DFT results

r2SCAN with HSE06 band edges run on PtSn/SiGe(110) contact (remark: this method failed its lab check) finished: Schottky barrier to the conduction band = 0.82 eV, Schottky barrier to the valence band = 0.21 eV
r2SCAN with HSE06 band edges run on Fe₅Si₃/ZnO(0001) contact (remark: this method failed its lab check) finished: Schottky barrier to the conduction band = -0.33 eV, Schottky barrier to the valence band = 2.82 eV